crystal & symmetry & case & functional & remark & result \\
\hline
ZnAu2SiS2Te2 & #5 & - & PET-OMat-S (machine-learned potential) & - & cell volume per atom 27.2 Å^3/atom \\
SrYAgSe3 & Cmcm & - & DFT (PBEsol) & - & cell volume per atom 24.6 Å^3/atom \\
ordered Ta0.75Nb1.25Mo & #139 & - & r²SCAN+SOC & - & cell volume per atom 17.1 Å^3/atom \\
ordered Al0.5In0.5N & #115 & uniaxial [100] strain of +1% & DFT (PBEsol) & - & E(ε) − E(0) 0.839 meV per atom; uniaxial stress (tension positive) 2.132 GPa \\
ZnCd2SeSTe & #5 & - & GW (G0W0 from PBEsol) & - & computed electronic band gap 1.15 eV \\
InCaICl2 & #36 & - & DFT (PBEsol) & - & average high-frequency dielectric constant 4.404; static refractive index n(0) averaged over directions 2.099 \\
Li3H2F & #71 & - & PBE0-1/3+SOC & - & cell volume per atom 8.0 Å^3/atom \\
Ir7Rh & Fm-3m & - & GFN1-xTB (tight binding) & - & cell volume per atom 15.1 Å^3/atom \\
ScInN2 & R3m & +1.5% uniaxial strain along [0001], other dimensions held & DFT (r2SCAN) & - & average nearest-neighbor distance ⟨d_NN⟩ 2.130 Å; minimum distance from Sc to its nearest neighbors 2.110 Å; longest Sc bond length in the first coordination shell 2.126 Å \\
InLaSe2 & #160 & constrained to the YInSe2 lattice & hybrid DFT (HSE06) & without LO-TO splitting & highest-frequency Γ mode without LO–TO splitting 173 1/cm \\
Mg3ZnSe3Te & Pm & - & DFT (PBEsol) & without LO-TO splitting & highest-frequency Γ mode without LO–TO splitting 292 1/cm \\
NiPt2Mg & #65 & [010], [100] shear strain component = +6.75% & AM05 & - & density of states N(E) averaged over approximately E_F ± 0.2 eV 0.977 states/eV per atom; average v_F 3.550 10⁵ m/s; largest local spin magnetic moment μ_spin 0.000 μ_B; E(ε) − E(0) 22.37 meV per atom; shear stress 7.691 GPa \\
ScSeCl & #59 & - & DFT-LDA & - & highest Γ-point phonon frequency of the simulation cell 327.7 1/cm \\
Ta2Ti3Mn & R-3m & - & hybrid DFT (HSE06) & - & density of states N(E) averaged over approximately E_F ± 0.2 eV 0.647 states/eV per atom; isotropic shear modulus μ (Hill approximation) 82.87 GPa; E_VRH 214.0 GPa; stiffness matrix element C11 282.3 GPa; stiffness matrix element C12 92.46 GPa; stiffness matrix element C13 124.8 GPa \\
AlZn7 & #187 & - & DFT (PBEsol) & - & cell volume per atom 14.6 Å^3/atom \\
B2AsSb & #160 & biaxially strained by +2.4% in the (0001) plane, cell otherwise fixed & DFT (r2SCAN) & - & computed electronic band gap 0.94 eV \\